amorphous InGaZnO4 generated with a cooling rate of 3 K/ps, O atom (neighbours Ga at 1.81 Å (which has 4 O), Zn at 1.98 Å (4 O), In at 2.10 Å (5 O); 3.25 Å from the defect) at an O vacancy (charge +1; the missing O was bonded to 2 In and 1 Ga; nearest metals Ga at 1.7 Å, In at 1.9 Å, In at 2.4 Å, Zn at 3.2 Å and Zn at 3.3 Å) by LAK on r²SCAN geometries (remark: a learned potential made the glass; this form is never the stable one in HSE06) → site-projected s spin magnetisation (PAW sphere) 0.005 electrons, l = 1 projected spin population in the atom's PAW augmentation sphere 0.059 electrons